First-principles data

intermetallic Y2PdGa (Amm2)
functional: OFR2
density of states within about 0.2 eV of the Fermi level: 0.802 states/eV per atom
mean Fermi velocity: 2.871 10⁵ m/s

intermetallic PtCu2 (P-62m)
functional: GGA-PBEsol
density of states within about 0.2 eV of the Fermi level: 0.465 states/eV per atom

SrLaO4 (Cm), +2.25% biaxial strain in the (100) plane
functional: TPSS
remark: doubtful: the average over energy may be far from the value at the Fermi level itself, and can even change the other way
density of states within about 0.2 eV of the Fermi level: 1.143 states/eV per atom

MoPt2-type WPt2, at 8 GPa
functional: v2-sregTM
density of states within about 0.2 eV of the Fermi level: 0.543 states/eV per atom
mean Fermi velocity: 5.736 10⁵ m/s

CaAu2GaGe (calcium gold gallium germanide) (I4mm)
functional: LDA
density of states within about 0.2 eV of the Fermi level: 0.377 states/eV per atom

BaIn2Sb (barium indium antimonide) (P4mm)
functional: HSE
density of states within about 0.2 eV of the Fermi level: 0.255 states/eV per atom
mean Fermi velocity: 6.086 10⁵ m/s
shear modulus (Hill average): 16.33 GPa
Young's modulus (Hill average): 41.45 GPa
elastic constant C11: 45.01 GPa
elastic constant C12: 28.79 GPa

DyIrSi3 (I4mm)
functional: HSE12s
density of states within about 0.2 eV of the Fermi level: 0.216 states/eV per atom
spin polarisation near the Fermi level: 1.00 %
largest spin moment on one atom: 5.050 μB
measured: ordered moment 8.7 μB (for Dy, average moment, incommensurate modulated structure, 161Dy Mossbauer)

LaPtNAs (P4/nmm)
functional: r²SCAN
density of states within about 0.2 eV of the Fermi level: 0.381 states/eV per atom